First-principles data

| Compound | System | Theory | Work function [eV] |
|---|---|---|---|
| BSb | sheet, bilayer, 180° twist, Sb above a hollow site | LDA+SOC | 4.89 |